DFT results

rev-vdW-DF2 gives SnZnS2 (R3m) ((0001) biaxial strain, ε = +1.2%) (remark: doubtful) an avg. in-plane stress (+ = tension) of 1.225 GPa.

PBE gives Nb2O5 (Pmmn) (+2.4% biaxial strain in the (001) plane) an avg. in-plane stress (+ = tension) of 9.202 GPa.

PBEsol gives copper chromium disulfide (CuCrS2) (R3m) (biaxially strained by +3% in the (0001) plane, cell otherwise fixed) (remark: doubtful) an avg. in-plane stress (+ = tension) of 5.830 GPa.

PBEsol predicts that SbTe4 (P4/mcc) ((001) biaxial strain, ε = +2.4%) has an avg. in-plane stress (+ = tension) of 2.334 GPa.

PBE gives ordered Sc0.8In0.2N (R-3m) (biaxially strained by -3% in the (0001) plane, cell otherwise fixed) an avg. in-plane stress (+ = tension) of -16.87 GPa.

r2SCAN predicts that Ba2LaCu3O7 (Pmmm) (+3% biaxial strain in the (001) plane, other dimensions held) has an avg. in-plane stress (+ = tension) of 8.529 GPa.

PBEsol predicts that MgCd3Zn2Te6 (P3m1) (+2% biaxial strain in the (0001) plane, other dimensions held) has an avg. in-plane stress (+ = tension) of 1.779 GPa.

PBEsol gives Pd2Ni2AuIn5 (Pm) ((001) biaxial strain, ε = -2%) an avg. in-plane stress (+ = tension) of -3.030 GPa.

PBE gives In2Ga2AlSb5 (Imm2) ((001) biaxial strain, ε = +3%) an avg. in-plane stress (+ = tension) of 1.774 GPa.

PBE gives GeSi2N4 (P21/m) (+1.6% biaxial strain in the (001) plane, other dimensions held) an avg. in-plane stress (+ = tension) of 7.585 GPa.

PBEsol gives ordered Sn1.5Ge1.5N4 (Pm) (biaxially strained by -2.25% in the (001) plane, cell otherwise fixed) an avg. in-plane stress (+ = tension) of -5.880 GPa.

revPBE+D3(BJ) gives Pb4C3Ge (P-4m2) (-1.5% biaxial strain in the (001) plane) an avg. in-plane stress (+ = tension) of -1.354 GPa.

PBEsol gives lanthanum diantimonide (LaSb2) (Cmce) ((001) biaxial strain, ε = +2.4%) an avg. in-plane stress (+ = tension) of 2.448 GPa.

PBEsol predicts that In3Ga3N4Sb2 (Cm) (-1.5% biaxial strain in the (100) plane) has an avg. in-plane stress (+ = tension) of -2.174 GPa.

r2SCAN predicts that TiOsP (P-62m) (biaxially strained by -3% in the (10-10) plane, cell otherwise fixed) has an avg. in-plane stress (+ = tension) of -20.65 GPa.

PBE predicts that Sn2GeTe3 (P-3m1) (biaxially strained by +2% in the (11-20) plane, cell otherwise fixed) has an avg. in-plane stress (+ = tension) of 1.934 GPa.

LDA gives indium disilicate (In2Si2O7) (C2/m) (biaxially strained by +3% in the (100) plane, cell otherwise fixed) an avg. in-plane stress (+ = tension) of 9.934 GPa.

PBE predicts that dinickel boride (Ni2B) (I4/mcm) (biaxially strained by +2% in the (100) plane, cell otherwise fixed) (remark: doubtful) has an avg. in-plane stress (+ = tension) of 10.08 GPa.

PBEsol gives InGaO3 (R32) (biaxially strained by +3% in the (10-10) plane, cell otherwise fixed) an avg. in-plane stress (+ = tension) of 10.65 GPa.

r2SCAN gives Pb3Sn3S5Se (Cm) ((001) biaxial strain, ε = -4.5%) an avg. in-plane stress (+ = tension) of -2.875 GPa.

GFN1-xTB (tight binding) predicts that Si2CGe (I-42d) (biaxially strained by +1.5% in the (100) plane, cell otherwise fixed) has an avg. in-plane stress (+ = tension) of 4.170 GPa.

r2SCAN predicts that Ti4Co7Ge3Si3 (R3m) (-3% biaxial strain in the (0001) plane) has an avg. in-plane stress (+ = tension) of -14.64 GPa.

PBEsol gives Zn2HfSnO6 (R3) ((0001) biaxial strain, ε = +2%) (remark: doubtful) an avg. in-plane stress (+ = tension) of 6.601 GPa.

PBEsol gives LaRh3Ga2 (P6/mmm) (-2% biaxial strain in the (0001) plane) an avg. in-plane stress (+ = tension) of -5.156 GPa.